TaN, (11-20) film, about 7 Å thick, with Mo for the outermost Ta; r²SCAN (remark: doubtful); work function: 4.34 eV
tetragonal WSi2 (I4/mmm), (110) surface, 11.4 Å film; PBEsol; work function: 4.39 eV [experimental value: WSi2 (I4/mmm): work function 4.62 eV]